DFT results

Formula & Space group & Theory & Remark & ΔE$_{mix}$ vs. C2 ScInSi$_{2}$O$_{7}$ and C2 ScInGe$_{2}$O$_{7}$ [meV per atom] \\
\hline
ScInSiGeO$_{7}$ & #1 & HSE06 hybrid DFT & doubtful: it includes the strain energy of another functional's geometry & 4.450 \\